Calculated properties

Formula & Space group & Case & Functional & Remark & Result \\
\hline
NbV4Fe5 & P4/mmm & (110) surface, 5.9 Å film & WC & doubtful: it includes the strain energy of another functional's geometry & surface formation energy 2.93 J m⁻² \\
K2MnI2Cl4 & I4/mmm, tetragonal & - & evGW@r2SCAN & - & calculated bandgap energy 2.24 eV \\